DFT results

MoO2(acac)2 on Mo(110) bearing 9.1 O per square nanometre, 1.75 nm² cell, acac: acetylacetonate
functional: RPBE//rev-vdW-DF2
remark: the same calculation in rev-vdW-DF2 missed its lab check on clean surfaces
ΔE_ads (negative for stable adsorption): -1.32 eV

Ru(EtCp)2 adsorbed on Ru(10-15) precovered with 5.9 CO per nm², A = 1.69 nm²
functional: r2SCAN+rVV10//rev-vdW-DF2
remark: the same calculation in rev-vdW-DF2 missed its lab check on clean surfaces; an adsorbate's ring lies on the surface, and has nearly left its metal
ΔE_ads (negative for stable adsorption): -3.43 eV
adsorption energy difference from the bare surface (positive if weaker): 0.21 eV